Computed values

compound & space group & theory & bulk modulus [GPa] \\
\hline
TaPd & P4/nmm & DFT-PBEsol & 228 \\
NaCa9Ti9TaSi10O50 & P1 & r2SCAN+U & 131 \\
ordered Sc1.5Al0.5N & P6_3/mmc, hexagonal & DFT-PBEsol & 133 \\
Dy4InSe3 & I4/mmm, tetragonal & r2SCAN+rVV10 & 77 \\
AgGa15Bi8P8 & C2, monoclinic & r2SCAN+rVV10 & 62 \\
M-fergusonite terbium niobate & - & DFT (r2SCAN) & 153 \\
SrSc7Cr8Te8O48 & P-1 & r2SCAN+U & 167 \\
BaSn(PO4)2 & C2/m & DFT (r2SCAN) & 68 \\